Calculated properties

Task: estimate the harmonic transition-state theory on optB88-vdW//rev-vdW-DF2 result for HCl* + * → Cl* + H* on Ru(0001), with * a surface site (remark: the same calculation in rev-vdW-DF2 missed its lab check on barriers; no saddle was found on the path).
Answer: 200 °C forward rate constant, log10(k/s⁻¹) 12.3, 300 °C forward rate constant, log10(k/s⁻¹) 12.5, 400 °C forward rate constant, log10(k/s⁻¹) 12.7, log10 k_b (s⁻¹ per site, unit coverages) at 300 °C -2.8 and log10 of the reaction probability per incident gas molecule at 300 °C 0.0

Task: estimate the harmonic transition-state theory on rev-vdW-DF2 result for the reaction CH2CO* → CH2C* + O* on Mo(110) (remark: this method missed its lab check on barriers).
Answer: 200 °C forward rate constant, log10(k/s⁻¹) 8.7, 300 °C forward rate constant, log10(k/s⁻¹) 9.5, 400 °C forward rate constant, log10(k/s⁻¹) 10.1, log10 k_b (s⁻¹ per site, unit coverages) at 300 °C -5.0 and log10 of the reaction probability per incident gas molecule at 300 °C 0.0